formula, symmetry, method, remark, computed extent of unoccupied surface states into the band gap [eV], computed intrusion of filled surface bands into the bulk gap [eV], computed total in-gap energy width of surface states [eV]
Cd2SiO4, Pnma, a search for surface states (r²SCAN), may differ on a face or cut of like energy, 0.00, 0.36, 0.36